Calculated properties

With PBEsol ΔSCF on r2SCAN+rVV10 geometries, we obtain for a surface Ir atom (bonded to 9 Ir, and to Ti and I of the adsorbate; 1.2 Å below the adsorbate-free surface's top heavy atom; one of 2 alike) beside intact adsorbed TiI4 on Ir(111), with a quarter layer of O in fcc hollows (2×2) (coverage 0.98 per nm²) (remark: its lab check passed, but had no case like this; at best metastable, as a reacted form is lower; a bond of the surface opens) an Ir 4f7/2 BE (vs. EF, one-point calibration to experiment) of 60.42 eV and a ΔEB(Ir 4f7/2) relative to the substrate line of -0.39 eV.